DFT results

formula & symmetry & case & method & remark & mean in-plane stress, positive in tension [GPa] \\
\hline
rhombohedral Bi$_3$SbS$_2$Te$_4$ & R3m & -3.6% biaxial strain in the (0001) plane, other dimensions held & rev-vdW-DF2 & - & -4.191 \\
cubic NaYCo$_4$O$_8$ & F$\bar{4}$3m & -3% biaxial strain in the (001) plane, other dimensions held & DFT-r2SCAN & - & -12.84 \\
trigonal Mn$_2$Rh$_3$Sb & P$\bar{3}$m1 & +1.5% biaxial strain in the (0001) plane & DFT-PBEsol & - & 5.156 \\
YbPt5 & Cm & -1% biaxial strain in the (001) plane & DFT-PBEsol & - & -3.544 \\
BaNiO2 & #63 & +2.4% biaxial strain parallel to (100), zero out-of-plane strain & DFT-r2SCAN & - & 4.498 \\
monoclinic Cd$_5$HgS$_3$Te$_3$ & Cm & +1.6% biaxial strain in the (001) plane, other dimensions held & DFT-PBEsol & - & 1.617 \\
tetragonal RbGaHf$_2$O$_6$ & P4/mmm & +4.5% biaxial strain in the (110) plane, other dimensions held & DFT-r2SCAN & - & 13.57 \\
tetragonal SnPbSeTe & P4/nmm & +1.5% biaxial strain in the (001) plane & r2SCAN+rVV10 & - & 1.876 \\
cubic TiRh$_7$ & Fm$\bar{3}$m & +2% biaxial strain in the (110) plane & DFT-r2SCAN & - & 10.32 \\
tetragonal AgPtAu$_6$ & I4/mmm & +0.75% biaxial strain in the (110) plane & DFT-r2SCAN & - & 0.874 \\
orthorhombic ordered Ga$_{0.5}$Al$_{0.5}$Bi & Pmm2 & -3% biaxial strain in the (001) plane & BEEF-vdW & - & -1.770 \\
monoclinic OsRuRh$_8$ & P2/m & -2% biaxial strain in the (100) plane & DFT-r2SCAN & - & -14.40 \\
triclinic C$_{17}$H$_{15}$NO$_4$ & P1 & +1% biaxial strain in the (001) plane & r2SCAN+D3(BJ) & - & 0.107 \\
orthorhombic Mg$_3$P$_2$O$_8$ & Cmce & +2% biaxial strain in the (001) plane & DFT-r2SCAN & - & 4.237 \\
orthorhombic Ba$_2$ZnAl & Imm2 & -2.25% biaxial strain in the (100) plane & DFT-r2SCAN & - & -1.414 \\
trigonal HgAsSb & P3m1 & +1% biaxial strain in the (0001) plane & DFT-PBEsol & - & 0.716 \\
tetragonal WFe$_2$Ni & P4/mmm & +0.8% biaxial strain in the (001) plane & DFT-r2SCAN & - & 2.474 \\
CoPt7 & Fm-3m & +2% biaxial strain in the (001) plane, other dimensions held & DFT (LDA) & - & 11.39 \\
tetragonal SrCu$_2$O$_2$ & I4$_1$/amd & +1.5% biaxial strain in the (110) plane & DFT-r2SCAN & doubtful: two programs disagree under PBEsol & 2.071 \\
VCoGe & Pnma & -2.4% biaxial strain in the (001) plane & DFT-r2SCAN & - & -8.512 \\
tetragonal SrMg$_6$Al$_2$ & P4/mmm & +1.5% biaxial strain in the (001) plane & TM & - & 0.588 \\
hexagonal BaCo$_2$Si & P6$_3$/mmc & -3.6% biaxial strain in the (0001) plane, other dimensions held & DFT-PBEsol & - & -9.966 \\
monoclinic NaSbS$_2$ & C2/m & +1.5% biaxial strain in the (001) plane & DFT-r2SCAN & - & 1.251 \\
trigonal In$_2$AlN$_2$As & P3m1 & +2% biaxial strain in the (0001) plane & DFT-PBEsol & - & 3.410 \\
orthorhombic ordered Mg$_{0.25}$Cd$_{0.75}$O & Pmmm & +3% biaxial strain in the (001) plane & DFT-r2SCAN & - & 6.755 \\
orthorhombic MnPt$_2$Al & Cmmm & +2% biaxial strain in the (010) plane & DFT-PBEsol & not the ground state & 3.847 \\
cubic Cu$_4$Al & P2$_1$3 & +1% biaxial strain in the (001) plane & DFT-PBEsol & - & 1.578 \\
FePt3 & I4/mmm & -0.75% biaxial strain in the (001) plane & r2SCAN+rVV10 & - & -2.368 \\
trigonal Ni$_2$Cu & P$\bar{3}$m1 & +1.5% biaxial strain in the (0001) plane & DFT (LDA) & - & 6.386 \\
orthorhombic AgCu$_4$CoSn$_2$ & Pmm2 & +2% biaxial strain in the (010) plane, other dimensions held & optPBE-vdW & - & 3.971 \\
NiZn2O4 & Imma & -2.25% biaxial strain in the (010) plane, other dimensions held & DFT-r2SCAN & - & -10.28 \\
tetragonal InBi & P4/nmm & +2.4% biaxial strain in the (110) plane, other dimensions held & DFT (LDA) & - & 1.982 \\